## ScHf₅ [P-62m], substitutional Ta impurity at the Sc site, 1 in every 6 substituted
r2SCAN results
DOS near EF (about ±0.4 eV): 0.739 states/eV per atom

## NbMoSe₃Te [P3m1], substitutional As impurity at the Se site (site 1 of 3), 1 in every 12 substituted
optB88-vdW results
remark: doubtful: the cells may differ in a second way, such as a distortion that only some of them made, so their differences needn't come from the stated change
DOS near EF (about ±0.4 eV): 0.601 states/eV per atom

## ordered Zr₀.₅Ti₀.₅HfCN [P4/mmm]
r2SCAN results
DOS near EF (about ±0.4 eV): 0.247 states/eV per atom

## GeCSi₆ [Pm]
PBEsol results
DOS near EF (about ±0.4 eV): 0.098 states/eV per atom

## TiMoSe₄ [P-6m2], substitutional As impurity at the Se site (next to 3 Mo), doped with 25% arsenic
PBE+D3(BJ) results
DOS near EF (about ±0.4 eV): 0.657 states/eV per atom

## GeSi₅C₅Sn [P3m1], substitutional Al impurity at the Si site (site 1 of 5), 1 in every 20 substituted
PBE results
DOS near EF (about ±0.4 eV): 0.097 states/eV per atom

## Hf2CS [R-3m], Br substituting for S, 1 in 7
PBE results
DOS near EF (about ±0.4 eV): 0.326 states/eV per atom

## InGaNAs [P3m1], neutral Cu interstitial defect, 36-atom supercell
LDA results
DOS near EF (about ±0.4 eV): 0.083 states/eV per atom

## Si₄GeC₃ [P-43m], neutral Ge self-interstitial, 32-atom supercell
PBE results
DOS near EF (about ±0.4 eV): 0.101 states/eV per atom

## Hf₃TaTi₄Si₈ [Pm], substitutional Al impurity at the Si site (site 8 of 8), doped with 6.25% aluminum
PW91 results
DOS near EF (about ±0.4 eV): 0.394 states/eV per atom

## Co₃Pd [Pmm2], substitutional Ni impurity at the Pd site, 1 in every 8 substituted
r2SCAN results
DOS near EF (about ±0.4 eV): 0.715 states/eV per atom
DOS spin polarization near EF: -66.27 %
total spin magnetic moment of the cell: 46.83 μ_B
largest on-site spin moment: 2.006 μ_B

## Mo₃Al₈ [C2/m], substitutional In impurity at the Al site (site 1 of 4), 1 in every 24 substituted
PBEsol results
DOS near EF (about ±0.4 eV): 0.214 states/eV per atom